Mg14YSn in #187, neutral Y on the Mg site (next to 10 Mg and 2 Y), periodic cell with 32 atoms; optB88-vdW; density of states N(E) averaged over approximately EF ± 0.4 eV 0.570 states/eV per atom
Ba3Au(11-20) surface in #166, film thickness 9.2 Å; DFT-LDA; surface formation energy 0.7 J/m2
ZrTa2Ir2Ga2(10-11) surface in #166, film thickness 3.7 Å; PET-OMat-S (machine-learned potential); surface formation energy 1.9 J/m2
Au2Ag7Ga2(0 1 0) surface in #12, film thickness 4.0 Å; HSE (remark: doubtful); density of states N(E) averaged over approximately EF ± 0.2 eV 0.317 states/eV per atom
Nb3Ni2 in #139, neutral Ni vacancy defect, in the niobium-rich limit, using a cell of 25 atoms; GGA-PBEsol; defect formation energy 1.6 eV
Zr4Sn2CN in P-3m1; GGA-PBEsol; single-crystal elastic constant C33 253.7 GPa; single-crystal elastic constant C44 99.91 GPa; νH 0.262; polycrystalline P-wave velocity 5.812 km/s; speed of sound (shear waves, polycrystal) 3.300 km/s; Debye temperature from elastic constants 423.1 K
LuVO3 in Pnma, (100) surface, 11.1 Å film; HSEsol; net spin moment 0.4 μ_B/atom
Pt5PbSi in #123, As substitutional on Si, 1/4 substitution; r2SCAN+SOC; energy of substitution 1.8 eV
HgZn2Te3 in C2, Ag substituting for Hg, 1 in 4; MACE-MPA-0 (machine-learned potential); energy of substitution 0.3 eV
VW3CN3 in #156; GGA-PBEsol; density of states N(E) averaged over approximately EF ± 0.4 eV 0.407 states/eV per atom
Cu3SbS4 in Pmn21, Au substituting for Sb, 1 in 4; r2SCAN+SOC; density of states N(E) averaged over approximately EF ± 0.4 eV 0.386 states/eV per atom
MgY2Pd3Al4 in #115; WC; density of states N(E) averaged over approximately EF ± 0.4 eV 0.598 states/eV per atom
CdZn4S4Se in #119, I substitutional on Se, 1/5 substitution; optPBE-vdW (remark: doubtful: it includes the strain energy of another functional's geometry); energy of substitution 1.4 eV
Mg4CdHg5Te10 in #5; GGA-PBEsol; mixing energy relative to Mg2Cd3Te5 and Mg2Hg3Te5 in the I-4m2 structure 1.048 meV/atom
Zr4VMo5Ir2 in #38; r²SCAN; enthalpy of formation -0.4 eV per atom
ZrTi4Fe5(1 1 0) surface in #123, film thickness 4.2 Å; r²SCAN (remark: doubtful); mean NN distance 2.446 Å; vertical distance between the film's topmost and bottommost nuclei 2.637 Å; minimum interatomic distance 2.386 Å
Cs2SiH6 in #225, neutral Cs vacancy defect, 36-site supercell, all Δμ = 0 relative to the elemental phases; r²SCAN; defect formation energy 4.0 eV
LaRhAsF in #129; r2SCAN+SOC; enthalpy of formation -2.2 eV per atom
SrScAgTe3 in #11; PET-OMat-S (machine-learned potential) (remark: without LO-TO splitting); highest optical phonon frequency at Γ 213 cm^-1
HgGa4Sb4Se in Cm; GGA-PBEsol; calculated gap between the highest occupied and lowest unoccupied levels 0.000 eV
Ga4NAs3 in #38, Si substitutional on Ga (next to 2 N), 1/16 substitution; r²SCAN; density of states N(E) averaged over approximately EF ± 0.4 eV 0.091 states/eV per atom
TiVO4(1 0 0) surface in #51, film thickness 7.6 Å; DFT-LDA; density of states N(E) averaged over approximately EF ± 0.2 eV 0.320 states/eV per atom; near-EF spin polarization 73.42 %; maximum local spin moment 1.258 μB
In5Ga3P6Sb2 in Fmm2, neutral Sb vacancy, 32-atom cell, from the pure elements; HSE (remark: doubtful: it includes the strain energy of another functional's geometry); defect formation energy 2.9 eV
Mg4NiCu(1 0 1) surface in #124, film thickness 4.0 Å; HSE (remark: doubtful: it includes the strain energy of another functional's geometry); surface formation energy 1.0 J/m2